DFT results

* Mg$_{4}$NbRh$_{5}$ (110) surface (No. 123), 8.8 Å thick: HSE12 computed electronic band gap 0.00 eV
* Ge3C (R-3m), (11-20) surface, 7.3 Å film: DFT (r2SCAN) computed electronic band gap 0.00 eV
* Mg$_{3}$Y$_{3}$RhPd$_{2}$ (10-10) surface (No. 189), 19.0 Å thick: PBEsol+DMFT computed electronic band gap 0.00 eV
* Pr$_{2}$Pt$_{2}$In (100) surface (No. 127), 3.9 Å thick: DFT (PBEsol) computed electronic band gap 0.00 eV
* ordered GeS$_{0.5}$Se$_{0.25}$Te$_{0.25}$ (No. 160): DFT (r2SCAN) computed electronic band gap 0.46 eV
* Ti6In2N, (111) film, about 10 Å thick (on the ordered crystal's own axes): hybrid DFT (HSE06) computed electronic band gap 0.00 eV
* LaAgCu (No. 12): HSEsol computed electronic band gap 0.00 eV
* Ba2HgAsBi (Cmc21), (110) surface, 9.2 Å film: HISS computed electronic band gap 1.11 eV
* AlHfNbO$_{6}$ (No. 102): DFT (PBEsol) computed electronic band gap 2.40 eV
* HfAu2Zn, (110) film, about 9 Å thick: hybrid DFT (HSE06) computed electronic band gap 0.00 eV
* SrLa$_{5}$In$_{4}$ (No. 123): hybrid DFT (HSE06) computed electronic band gap 0.00 eV
* Pd$_{6}$Au$_{5}$Al (001) surface (No. 71), 18.7 Å thick: hybrid DFT (HSE06) computed electronic band gap 0.00 eV
* LaZrPd$_{2}$ (110) surface (No. 123), 9.5 Å thick: hybrid DFT (HSE06) computed electronic band gap 0.00 eV
* Au$_{3}$Al$_{2}$ (No. 166): hybrid DFT (HSE06) computed electronic band gap 0.00 eV
* Sr$_{2}$Ta$_{2}$O$_{7}$ (strontium pyrotantalate) (No. 12): PBE0 computed electronic band gap 6.88 eV; vs measured: Sr2Ta2O7 (Cmcm): band gap = 4.5 eV
* CsGaSe$_{2}$ (No. 15): vdW-DF3-opt2 computed electronic band gap 2.27 eV
* ordered Mg$_{0.2}$Cd$_{0.8}$O, slab model of the (001) surface, thickness ≈ 9 Å, Zn substituted for the outermost Cd: HSE12s computed electronic band gap 2.26 eV
* PbN₃Br (P2₁/m, no. 11): TM computed electronic band gap 2.89 eV
* MnPd$_{2}$O$_{6}$ (No. 162), two-dimensional structure, 1L nanosheet: DFT (LDA) computed electronic band gap 1.00 eV
* Co2PtSi2 (P4/mbm), (100) surface, 16.5 Å film: hybrid DFT (HSE06) computed electronic band gap 0.00 eV
* Pd$_{2}$Ni$_{2}$Zn$_{3}$ (10-11) surface (No. 166), 7.0 Å thick: hybrid DFT (HSE06) computed electronic band gap 0.00 eV
* Ca2Rh (I4/mcm), (100) surface, 10.4 Å film: r²SCAN+SOC computed electronic band gap 0.00 eV
* W$_{2}$B$_{3}$ (No. 44): hybrid DFT (HSE06) computed electronic band gap 0.00 eV
* Ba$_{2}$MgAl$_{2}$As$_{4}$ (No. 12): hybrid DFT (HSE06) computed electronic band gap 0.87 eV